{"formula": "molybdenum monophosphide (MoP)", "sg": "P-6m2, no. 187", "case": "free-standing 1.13 nm thick (11-20) film, 7-atomic-layer slab, ordered H adsorption on the top side at a coverage of 5.6 × 10¹⁴ atoms/cm²", "xc": "RPBE on rescaled r²SCAN geometries", "remark": "not checked against measurements", "[E(slab + n H) − E(slab) − (n/2) E(H2)]/n without ZPE [eV]": -0.44}